r²SCAN gives a Ga atom (bonded to 5 O; 2.89 Å from the defect) at interstitial H (charge +1; as a hydroxyl; nearest metals Ga at 2.4 Å, Zn at 2.4 Å, Zn at 2.5 Å, Zn at 2.8 Å and Ga at 2.9 Å) in amorphous InGaZnO4 (remark: such values missed their lab check; a learned potential made the glass) a nuclear quadrupole coupling constant C_Q of ⁷¹Ga of 12.2 MHz and an asymmetry η_Q of the quadrupole coupling tensor of 0.55.